Simulation summary

formula, symmetry, system, functional, mean distance to the nearest neighbour [Å], shortest distance from Te to its first shell of neighbours [Å], longest distance from Te to its first shell of neighbours [Å]
rhombohedral SnGeSb4Te8, No. 166, "[11-20] axis strained by +1.6%, remaining dimensions unchanged", rVV10, 3.086, 3.052, 3.269